aqueous Si-Si bond oxidation reaction SiH(SiH3)2-SiH3 + H2SO5 (cluster model of silicon), +3 explicit H2O, [preassociated etchant] = 1 M, one-step oxidation
functional: PBE0-D3(BJ)/SMD//B3LYP-D4
remark: this method missed its lab check
free energy of the pre-reaction complex with respect to the isolated reactants at 25 °C: 37.5 kJ/mol
Gibbs energy of the transition state relative to the separated reactants (2 Si-O bonds form, Si-Si breaks, O-O breaks and 2 H transfers, 25 °C): 114.6 kJ/mol
relative free energy of the product complex (PC) at 25 °C, with the sum of the isolated reactants set to zero: -435.6 kJ/mol

reaction of HCl with GeF3–OGe(OH)3 (model compound for GeO2) that cleaves the Ge–O linkage in aqueous solution, 3 additional explicit water molecules, 1 M preassociated etchant, associative pathway
functional: r2SCAN-D4/SMD//B3LYP-D4
remark: this method missed its lab check
free energy of the pre-reaction complex with respect to the isolated reactants at 25 °C: 5.0 kJ/mol
Gibbs free energy of the first intermediate (adduct) relative to the separated reactants at 25 °C: -15.0 kJ/mol
relative free energy of TS2 at 25 °C (Ge-Cl bond formation, separated reactants taken as zero): -5.9 kJ/mol
free energy of intermediate 2 (an adduct) with respect to the isolated reactants at 25 °C: -39.1 kJ/mol
relative Gibbs energy of intermediate 3 (adduct, 25 °C, separated reactants = 0): -44.3 kJ/mol
G_rel of the 4th TS (H transfer, 25 °C, zero at separated reactants): -32.9 kJ/mol

Zn-O cleavage step in wet etching of In, Ga, Zn or Sn oxide (e.g. IGZO or ITO) with aqueous H3PO4 (cluster model Zn(OH)(H2O)2-OZn(OH)(H2O)2), 3 additional explicit water molecules, 1 M etchant, pathway in which the metal first binds the incoming group
functional: ωB97M-V/C-PCM//B3LYP-D4
remark: this method missed its lab check; includes the metal's uptake of water; the metal may hold too few waters; forms with a further bridge, which can be much lower, were left out
free energy of the pre-reaction complex with respect to the isolated reactants at 25 °C: -32.2 kJ/mol
ΔG of the intermediate vs. separated reactants (bond intact, new ligand other than H2O on the metal, 25 °C): -91.2 kJ/mol
G(TS2) − G(separated reactants) for the Zn–O bond-breaking step at 25 °C: -52.4 kJ/mol
relative free energy of the product complex (PC) at 25 °C, with the sum of the isolated reactants set to zero: -67.8 kJ/mol

oxidation of the Si–C bond in Si(OSiH3)3-CH3 (a cluster model of a low-k organosilicate dielectric) by aqueous H2O2, reactants plus 3 explicit H2O, etchant conc. 1 M, multistep oxidative route
functional: PBE0-D3(BJ)/SMD//B3LYP-D4
remark: this method missed its lab check
free energy of the pre-reaction complex with respect to the isolated reactants at 25 °C: 30.9 kJ/mol
G_rel of the intermediate (adduct, 25 °C, separated reactants as reference): 107.3 kJ/mol
Gibbs energy of the second transition state relative to the separated reactants (C-O forms, Si-C breaks and O-O breaks, 25 °C): 164.5 kJ/mol
relative free energy of the product complex (PC) at 25 °C, with the sum of the isolated reactants set to zero: -305.4 kJ/mol

the aqueous cleavage of the Si-H bond of SiH(SiH3)2-H (a cluster model of silicon) by two HF, 3 further explicit waters, etchant at 1 mol/L, its parts already together, associative path
functional: DLPNO-CCSD(T)/CBS//B3LYP-D4 plus ωB97M-V/SMD solvation
remark: this method missed its lab check
free energy of the pre-reaction complex with respect to the isolated reactants at 25 °C: 34.7 kJ/mol
free energy of TS1 with respect to the isolated reactants at 25 °C (Si–F formation with 4 H transfers): 108.6 kJ/mol
G_rel of the intermediate (adduct, 25 °C, separated reactants as reference): 106.9 kJ/mol
relative free energy of the product complex (PC) at 25 °C, with the sum of the isolated reactants set to zero: -23.6 kJ/mol

wet-etch step in which aqueous HF2⁻ cleaves SiF3-H at the Si-H bond, associative pathway, 3 additional explicit waters, etchant concentration 1 mol/L
functional: ωB97M-V/C-PCM//B3LYP-D4
remark: this method missed its lab check
free energy of the pre-reaction complex with respect to the isolated reactants at 25 °C: 35.4 kJ/mol
Gibbs free energy of the first intermediate (adduct) relative to the separated reactants at 25 °C: -19.8 kJ/mol
ΔG‡ of TS2 measured from the separated reactants at 25 °C (Si–F formation with 2 H transfers): -0.8 kJ/mol
free energy of intermediate 2 (an adduct) with respect to the isolated reactants at 25 °C: -2.6 kJ/mol
Gibbs energy of the third transition state relative to the separated reactants (Si-H breaks and H transfer, 25 °C): 6.7 kJ/mol
relative free energy of the product complex (PC) at 25 °C, with the sum of the isolated reactants set to zero: -140.4 kJ/mol

F⁻-induced Si–N bond scission in Si(NH2)3-NH2 (a cluster representing silicon nitride) in water, associative pathway, 3 additional explicit waters, etchant concentration 1 mol/L
functional: ωB97M-V/SMD//B3LYP-D4
remark: this method missed its lab check
free energy of the pre-reaction complex with respect to the isolated reactants at 25 °C: 26.2 kJ/mol
relative Gibbs energy of TS1 (Si-F formation, 25 °C, separated reactants taken as zero): 74.1 kJ/mol
Gibbs free energy of the first intermediate (adduct) relative to the separated reactants at 25 °C: 56.7 kJ/mol
free energy of the hydrogen-transfer transition state TS2 with respect to the isolated reactants at 25 °C: 59.1 kJ/mol
free energy of intermediate 2 (an adduct) with respect to the isolated reactants at 25 °C: 39.2 kJ/mol
Gibbs free energy of TS3 (Si-N bond cleavage) relative to the separated reactants at 25 °C: 62.3 kJ/mol

Si-O cleavage by aqueous acetic acid in a Si(OH)3-OSiH3 cluster representing SiO2, associative pathway, 3 additional explicit waters, etchant concentration 1 mol/L
functional: PBE0-D3(BJ)/SMD//B3LYP-D4
remark: this method missed its lab check
free energy of the pre-reaction complex with respect to the isolated reactants at 25 °C: 10.8 kJ/mol
relative Gibbs energy of TS1 (Si-O formation, 25 °C, separated reactants taken as zero): 73.5 kJ/mol
G_rel of the intermediate (adduct, 25 °C, separated reactants as reference): 68.1 kJ/mol
relative free energy of the product complex (PC) at 25 °C, with the sum of the isolated reactants set to zero: 45.1 kJ/mol